hafnium orthosilicate (space group I4$_{1}$/amd, #141), antimony substitutional on hafnium, charge +1, atom: Hf with 8 O at 2.10 to 2.31 Å, 3.6 Å from the defect / PBEsol ΔSCF on r²SCAN geometries (remark: such values missed their lab check, which had only other elements; the frozen core may make Hf's shifts 10 to 20% too large) / ΔBE(Hf 4f) vs. defect-free bulk: 0.26 eV
m-hafnia, complex of a silicon substitutional on hafnium and an oxygen vacancy defect, charge -2, on the O site with 3 Hf at 2.04 to 2.14 Å, atom: Hf with 6 O at 2.04 to 2.27 Å and 1 Si at 2.81 Å, 2.2 Å from the defect / r²SCAN ΔSCF (remark: such values missed their lab check, which had only other elements; the frozen core may make Hf's shifts 10 to 20% too large) / ΔBE(Hf 4f) vs. defect-free bulk: -1.39 eV / initial-state contribution to the Hf 4f core-level shift relative to the perfect crystal: -0.72 eV / final-state contribution to the Hf 4f core-level shift relative to the perfect crystal: -0.67 eV